Calculated properties

| formula | case | theory | remark | unrelaxed removal energy of neutral SiHCl (all atoms fixed) [eV] |
|---|---|---|---|---|
| pristine Si(100) in the p(2×2) buckled-dimer reconstruction after an uptake of 5.1 HCl nm⁻² | recoil ejection of SiHCl from the surface, 1.18 nm² cell, 0 K, initial velocity along the outward normal given to the whole SiHCl unit, which is anchored by 2 Si-Si bonds and whose Si sits 1.93 Å below the top atom | r²SCAN | this method missed its lab check on differences between elements' cohesive energies | 4.34 |